DFT results

Cu substituting for Al at the asymmetric 31° grain boundary (-5 -3 4)/(-3 2 1) in θ-CuAl2, areal antisite concentration of 1.81 nm⁻², lowest-energy geometry obtained
functional: PBEsol + Landauer transport
remark: the same calculation in r2SCAN missed its lab check on pure metals' clean boundaries
RA product: 0.985 fΩ m²
1 − T̄ for electrons incident from the (-5 -3 4) grain (T̄ = mean transmission probability): 49.9 %
1 − T̄ for electrons incident from the (-3 2 1) grain (T̄ = mean transmission probability): 48.3 %
area-normalized Landauer conductance: 0.4985 ×10¹⁵ S/m²

the aqueous conversion of [Pb(NH3)2(OH)(H2O)]⁺ (distorted seesaw, singlet) to [Pb(NH3)2(OH)]⁺ (trigonal pyramidal, singlet), balanced by liquid water
functional: r2SCAN-D4/SMD//B3LYP-D4 with no outer waters
remark: not checked against measurements
change in standard Gibbs free energy at 25 °C: -3.6 kJ/mol

Rh(211) with an adlayer of B atoms, simulation cell of 1.07 nm² in the surface plane
functional: optB88-vdW//rev-vdW-DF2
remark: the surface itself rearranges; lies above a mixture of thinner and denser layers in rev-vdW-DF2
average formation energy per adsorbed species at 5.6 per square nanometre, relative to BH3 and H2 in the gas phase: -1.72 eV
average formation energy per adsorbed species at 11.2 per square nanometre, relative to BH3 and H2 in the gas phase: -1.59 eV

gas-phase reaction TaH → Ta + H
functional: a collision-limit estimate on CCSD(T)//PBE0-D3(BJ)
remark: not checked against measurements; spin-orbit coupling is treated only roughly; a ground state's spin is unsure
log₁₀ of the upper-bound high-pressure-limit rate coefficient in s⁻¹ at 200 °C: -9.5
log₁₀ of the upper-bound high-pressure-limit rate coefficient in s⁻¹ at 300 °C: -5.3
log₁₀ of the upper-bound high-pressure-limit rate coefficient in s⁻¹ at 400 °C: -2.2

clean Co(0001) surface, reaction [C2H5O]* + HfCl4 → Cl* + [C2H5O]HfCl3 at a full inhibitor layer of ethanol (bound by EtOH → C2H5O* + ½ H2; 5.4 per nm²), less one molecule per cell,, 1.47 nm² supercell, gas pressure 10 Pa
functional: transition-state theory on optB88-vdW//r2SCAN+rVV10
remark: not checked against measurements; from a constrained structure, not a true saddle; the reference layer relaxed to a lower form; the top may be a constrained point on the way into the layer; with estimated vibrations
Arrhenius activation energy at 250 °C, relative to the adsorbed state: 0.42 eV
log10 of the rate constant from the adsorbed state in s⁻¹ at 250 °C: 9.6
log10 of the reaction probability at 250 °C: -3.6

diamond cubic silicon, complex formed by aluminum at a substitutional site and an iron interstitial defect, charge +1, spin 2, about Cs symmetry, nucleus: Si with 4 Si at 2.36 to 2.41 Å and 1 Fe at 2.73 Å, 2.73 Å from the atom with the most spin
functional: HSE06
remark: the isotropic part lacks core polarization
isotropic hyperfine constant a(²⁹Si): -6.05 MHz
²⁹Si anisotropic hyperfine parameter b (with A∥ = a + 2b): -1.32 MHz

substitutional nitrogen (N_O) with additional fluorine near the a-Al2O3/a-InGaZnO4 heterointerface, 2.5 Å from interface 1 on the amorphous InGaZnO4 side
functional: HSE06
remark: one site in one model; this method missed its lab check
Fermi-contact term A_iso for N-14, atom of highest spin density, q = +1: 33.9 MHz

amorphous InGaZnO4 with a low mass density of 4.75 g cm⁻³, O atom (bonded to 2 In and 2 Zn; 1.53 Å from the defect) at an O vacancy (charge +2; the missing O was bonded to 1 In and 3 Zn; nearest metals In at 2.0 Å, Zn at 2.0 Å, Zn at 2.3 Å, Zn at 3.1 Å and Zn at 3.2 Å)
functional: LAK on r2SCAN geometries
remark: such values missed their lab check; a learned potential made the glass
oxygen-17 quadrupolar coupling C_Q: 2.78 MHz